Task: estimate the HSE result for the complex formed by a nitrogen substitutional on oxygen and the hydrogen interstitial in α-Al2O3 (R-3c) (charge +1, spin 1/2, about C1 symmetry, nucleus: N with 1 H at 1.03 Å and 4 Al at 1.93 to 2.22 Å, part of the defect and with the most spin).
Answer: site-projected net spin of p character (PAW sphere) 0.477 electrons

Q: What does HSE give for Zr on Si's site next to a vacancy of O in α-quartz SiO2 (P3221) (charge -1, spin 1/2, about C1 symmetry, nucleus: O with 2 Si at 1.61 to 1.62 Å, 3.55 Å from the atom with the most spin)?
A: The site-projected net spin of p character (PAW sphere) is 0.003 electrons.